We ran r2SCAN+rVV10 on RbPH [P1, triclinic] and found that its electron density of states mass is 0.84 m_e, its effective density of conduction states at 300 K is 1.9e+19 per cm³, its distance to the next conduction band is 0.91 eV, its hole mass is 2.6 m_e, its hole density of states mass is 2.9 m_e and its effective density of valence states at 300 K is 1.3e+20 per cm³. We ran r2SCAN+rVV10 on SnCl4·5H2O [C2/c] and found that its electron density of states mass is 0.87 m_e, its effective density of conduction states at 300 K is 2e+19 per cm³, its distance to the next conduction band is 0.52 eV, its hole mass is 14 m_e, its hole density of states mass is 16 m_e and its effective density of valence states at 300 K is 1.6e+21 per cm³.